unmodified tungsten (110), ordered monolayer of the carboxylic acid C13H26O2 (R-COOH → RCOO* + ½ H2, R = dodecyl), coverage 4.72 molecules nm⁻², 1 per surface cell by optB88-vdW on rev-vdW-DF2 geometries (remark: this kind of calculation missed its lab check; such changes were mostly too negative; noisy by about 0.05 eV; a carboxylate has bent over, and binds through its carbon too) → change in work function on coating -1.09 eV
unmodified aluminum (111), ordered monolayer of the phosphonic acid C11H23O3P (R-PO(OH)2 → RPO3H* + ½ H2, R = undec-10-enyl), coverage 4.84 molecules nm⁻², 1 per surface cell by optB88-vdW on rev-vdW-DF2 geometries (remark: this kind of calculation missed its lab check; such changes were mostly too negative; noisy by about 0.05 eV; a thicker slab binds a little more weakly) → change in work function on coating -1.70 eV
unmodified gold (111), ordered monolayer of the amine C6H7N (R-NH2 → RNH2*, R = phenyl), coverage 3.43 molecules nm⁻², 1 per surface cell by BEEF-vdW on rev-vdW-DF2 geometries (remark: this kind of calculation missed its lab check; such changes were mostly too negative; without the herringbone reconstruction) → change in work function on coating -1.42 eV
bare NiAl(110), ordered monolayer of the phosphonic acid C6H7O3P (R-PO(OH)2 → RPO3H* + ½ H2, R = phenyl), 3.46 molecules per nm², 2 per cell by r2SCAN+rVV10 on rev-vdW-DF2 geometries (remark: this kind of calculation missed its lab check; such changes were mostly too negative) → change in work function on coating -2.00 eV